{"compound": "gas-phase electron-impact dissociative ionization Mn(NH2)(CO)3 + e⁻ → NH2⁺ + Mn(CO)3 + 2e⁻", "method": "B2GP-PLYP-D3(BJ)//ωB97X-D3(BJ)", "remark": "not checked against measurements; the double hybrid and the other functionals disagree; spin-contaminated", "thermochemical threshold at 0 K [eV]": 15.36}
{"compound": "cristobalite-like GeSe2", "space_group": "I-42d", "system": "interstitial Pt", "method": "r2SCAN+rVV10", "Bader charge on Pt for defect charge state q = +2 [e]": 0.06, "Bader charge on Pt for defect charge state q = +1 [e]": -0.04, "Bader charge on Pt for defect charge state q = 0 [e]": -0.17, "Bader charge on Pt for defect charge state q = -2 [e]": -0.19}
{"compound": "a free-standing (010) film of 6 cation layers cut from monoclinic (P21/c) Hf0.5Zr0.5O2", "system": "Hf and Zr in alternate planes, at +3% biaxial strain, bare", "method": "LDA on r2SCAN+rVV10 geometries", "remark": "not checked against measurements", "absolute vacuum-level difference between the two surfaces [eV]": 0.02}
{"compound": "Ni2Al3", "space_group": "P-3m1, No. 164", "system": "vacancy-mediated migration of K, substituting for Al, as a complex with a vacant Al site", "method": "DFT (r2SCAN)", "remark": "this method missed its lab check; an upper bound", "Q at fixed vacancy concentration [eV]": 0.04}